Formula	Space group	System	Functional	Remark	Result
Ir(111) with a single adatom	-	reaction Ir(HCOO)3* → Ir(HCOO)3(g) at the added Ir atom (originally bonded to 3 Ir), 1.59 nm² supercell	rev-vdW-DF2//r²SCAN+rVV10	not checked against measurements; a state may be metastable	desorption energy of the volatile etch product 4.14 eV
YF3(010)	-	reaction Y* + 3 F* + SiH4(g) → Y vacancy + YHF2(g) + SiH3F(g) at a top Y atom (originally bonded to 8 F), 1.66 nm² cell	rev-vdW-DF2//r²SCAN+rVV10	r2SCAN+rVV10 missed its lab check on which materials etch	overall reaction energy, normalised to the number of atoms removed 6.86 eV
layered hexagonal phase of AlN with a lutetium cation fraction of 8.33%, constrained to stay flat	-	εxx = εyy = +1% referred to the wurtzite phase's (0001) plane, one SQS realization, Al44Lu4N48	r²SCAN+rVV10	not checked against measurements	ΔE relative to the wurtzite film 328.3 meV per formula unit
zirconium(IV) oxide	Pca21	P_{i} defect	DD-RSH-CAM	a lower state may be missing; the guest may have taken a host atom's site; this method missed its lab check	(+1/-3) level relative to the valence band maximum 4.54 eV; (+1/-3) level's depth below the conduction band minimum 1.93 eV
Ni(CO)4 adsorbed on the mixed aluminum/nickel-terminated (110) face of NiAl already covered with 2.1 C2H5 species per square nanometer	-	supercell area of 0.94 nm²	rev-vdW-DF2	an adsorbed state may be short-lived	shortest nickel-nickel bond from adsorbate to surface 2.53 angstrom; d_min(Ni–Al), adsorbate Ni to surface Al 2.71 angstrom; d_min(C–Ni), adsorbate C to surface Ni 1.80 angstrom; largest Ni-C bond length inside the adsorbate 2.12 angstrom; largest C-O bond length inside the adsorbate 1.18 angstrom
Cu-doped Σ17(530)[001] symmetric tilt grain boundary in bcc Mo	-	replacing Mo, 1.15 solute atoms per nm²	PBEsol + Landauer transport	the same calculation in r2SCAN missed its lab check on pure metals' clean boundaries; may not be converged	segregation-induced change in GB specific resistance -0.055 fΩ m²; resistance-area product 0.756 fΩ m²; mean electron reflectance 48.3 %; areal Landauer conductance 0.6389 ×10¹⁵ S/m²
a-SiO2 (4.1 OH/nm²)	-	reaction O-H* + HfCp(NMe2)3 → O-Hf(C5H5)(NMe2)2* + HNMe2 (HfCp(NMe2)3 = (cyclopentadienyl)tris(dimethylamido)hafnium) at a full inhibitor layer of trimethoxy(phenyl)silane (bound by SiPh(OMe)3 + H* → SiC8H11O2* + CH4O; 2.1 per nm²), less one molecule per cell,, at a gas pressure of 10 Pa, in a 1.45 nm² simulation cell	transition-state theory on ωB97M-V//r²SCAN+rVV10	not checked against measurements; one patch of a glass that a learned potential made; the reference layer relaxed to a lower form; the slab has a lower form; with estimated vibrations	log10(net TOF / s⁻¹) at 150 °C, without competing reactions 4.1; log10(net TOF / s⁻¹) at 250 °C, without competing reactions 4.1; log10(net TOF / s⁻¹) at 350 °C, without competing reactions 3.8
Zn(N(CH3)2)(C2H5) adsorbed on W(110)	-	-	RPBE//rev-vdW-DF2	the same calculation in rev-vdW-DF2 missed its lab check; some starts fell apart, so it may be short-lived	energy of adsorption (negative = exothermic) -1.41 eV; formation energy referenced to solid Zn and gas-phase CH4, NH3 and H2 3.36 eV